DFT results

SevenNet-0+D3(BJ) (machine-learned potential) predicts that Rb2AuBr (R-3m) (remark: doubtful: it relaxed to a cell whose proportions differ from the given one's by over 8%) has a B$_{0}$ of 14 GPa.
PET-OMat-S (machine-learned potential) predicts that AlNiRuTi (F$\bar{4}$3m, cubic) has a B$_{0}$ of 185 GPa.
DFT-PBEsol gives ordered GaTe$_{0.5}$Se$_{0.5}$ (R$\bar{3}$m, rhombohedral) a B$_{0}$ of 62 GPa.
DFT-PBEsol predicts that Pb$_{3}$S$_{3}$SeSn (Cm, monoclinic) has a B$_{0}$ of 56 GPa.